| compound | symmetry | functional | real part of the relative permittivity at 633 nm | Im(ε) at 633 nm |
|---|---|---|---|---|
| La2IrZn2 | C2/m | r²SCAN | -6.3 | 15 |